Computed values

Zn and Mo co-doped wurtzite AlN (6.25% and 2.08% of cation sites, respectively) (zero external stress, random alloy modelled by one Al44Zn3MoN48 SQS) was studied in r2SCAN+rVV10, where its ECN of N equals 3.9 and its mean bond length around N equals 1.894 Å. Within RPBE ΔSCF on r2SCAN+rVV10 geometries, a surface Ti atom (bonded to 5 N, and to Cl of the adsorbate; level with the adsorbate-free surface's top heavy atom; one of 2 alike) beside intact adsorbed MoO2Cl2 on bare TiN(100) (coverage 0.86 per nm²) (remark: its lab check passed, but had no case like this) is found to have a Ti 2p3/2 CLS relative to the substrate component of 0.28 eV. Within r2SCAN on HSE06 geometries, the Cr(Si) defect in 4H-silicon carbide (4H polytype, charge +1, spin 1/2, on the hexagonal site of Si, about C1 symmetry, nucleus: Si with 4 C at 1.87 to 1.91 Å, 3.1 Å from the atom with the most spin, the higher in isotropic coupling's size of 2 such) is found to have a Voronoi atomic spin population ρ of 0.009 electrons. the decomposition of SiI2CH3* to CH3* + SiI2* on the Si-terminated (10-11) facet of hexagonal-phase MoSi2 was studied in optB88-vdW//rev-vdW-DF2 (remark: the same calculation in rev-vdW-DF2 missed its lab check; the surface itself rearranges), where its E_a from the adsorbed reactant equals 1.82 eV. Co on Pb's site in tetragonal PbTiO3 (P4mm) (with the pure elements as reservoirs) was studied in hybrid DFT (HSE06) (remark: a hybrid suits this metal reservoir poorly; not checked against measurements), where its ΔH_f (E_F = E_VBM + E_g/2) equals -0.16 eV, its defect charge state q (E_F at midgap) equals 0.00 e, its ΔE_f(q = +1) with the Fermi energy at the VBM equals -1.08 eV, its ΔE_f(q = 0) with the Fermi energy at the VBM equals -0.16 eV and its ΔE_f(q = -1) with the Fermi energy at the VBM equals 2.75 eV. Within transition-state theory on rev-vdW-DF2//r2SCAN+rVV10, the reaction Te (adatom) + Si (top layer) → Te (top layer) + Si (adatom) (an adatom's exchange into the top layer) on clean Si(001)-2×1, strained by −1.5% in its plane (2.29 nm² cell) (remark: not checked against measurements) is found to have a log10 of the rate constant in s⁻¹ at 400 °C of 0.8, a log10 of the rate constant in s⁻¹ at 600 °C of 3.6, a log10 of the rate constant in s⁻¹ at 800 °C of 5.3 and a log10 of the rate constant in s⁻¹ at 1000 °C of 6.5. The K(Ga) defect in GaN (gallium(III) nitride) was studied in DD-RSH-CAM, where its spectral width of the emission at T = 300 K (e⁻ capture, initial q = -1) equals 0.54 eV. gaseous ZrCpI3 was studied in PBE0-D3(BJ), where its electric dipole moment equals 4.08 D, its HOMO eigenvalue equals -7.26 eV, its calculated E_LUMO − E_HOMO equals 4.70 eV, its zero-point energy (ZPE) equals 228.5 kJ mol⁻¹, its standard entropy S° at 298 K equals 485 J/(mol K) and its harmonic wavenumber of the strongest infrared band equals 839 cm⁻¹. Within hybrid DFT (HSE06), La4B2CI5 (C2/m, No. 12) (crystal structure from r²SCAN, cell edges b, c, a in order of increasing length) (remark: without dispersion, so weakly bound layers or chains may lie too far apart) is found to have a resistivity-mean free path product ρλ in the constant-λ approximation (from the orientationally averaged conductivity) of 120 ×10⁻¹⁶ Ω m². Al at the Σ19 (116) symmetric tilt grain boundary about [1-10] in bcc Mo (substitutional at a Mo site 1.9 Å from the GB plane, one solute per 0.61 nm²) was studied in DFT (r2SCAN) (remark: this method missed its lab check), where its energy of the segregated solute minus that of the solute on a substitutional site in bulk Mo equals -0.11 eV. Within DFT (r2SCAN), a Zn atom (neighbours O at 1.98, 2.00, 2.02, 2.08 and 2.11 Å; nearest metal Ga at 2.79 Å) in a-InGaZnO (In:Ga:Zn = 3:1:1) (quenched structure 2, no defects) (remark: not checked against measurements; a learned potential made the glass) is found to have an initial-state chemical shift of the Zn 1s binding energy from its mean in the defect-free film of -0.24 eV. Within PBE0-D3(BJ), the gas-phase reaction SiMe3(iPr) → SiHMe3 + propene (remark: not checked against measurements) is found to have a one-step activation enthalpy at 298 K of 364.4 kJ mol⁻¹ and an entropy of activation at 298 K and 1 bar (one step) of 1 J/(mol K).